* H-covered Ge(110), neutral Ga atom on Ge's site, 1.36 nm² cell: r2SCAN+rVV10 mean length of the Ga atom's bonds to the host (in the top atomic layer) 2.45 Å, mean length of the Ga atom's bonds to the host (in the second atomic layer) 2.44 Å, mean length of the Ga atom's bonds to the host (in the third atomic layer) 2.42 Å, mean length of the Ga atom's bonds to the host (in the fourth atomic layer) 2.42 Å, mean length of the Ga atom's bonds to the host (in the sixth atomic layer) 2.42 Å, mean length of the Ga atom's bonds to the host (in the top atomic layer, without that site's H) 2.40 Å
* hydrogen-covered (11-20) surface of 4H-SiC, neutral Ga atom on Si's site, in-plane supercell area of 1.07 nm²: r2SCAN+rVV10 mean length of the Ga atom's bonds to the host (in the top atomic layer) 2.05 Å, mean length of the Ga atom's bonds to the host (in the second atomic layer) 2.01 Å, mean length of the Ga atom's bonds to the host (in the third atomic layer) 2.00 Å, mean length of the Ga atom's bonds to the host (in the fourth atomic layer) 2.00 Å, mean length of the Ga atom's bonds to the host (in the fifth atomic layer) 2.00 Å, mean length of the Ga atom's bonds to the host (in the top atomic layer, without that site's H) 2.52 Å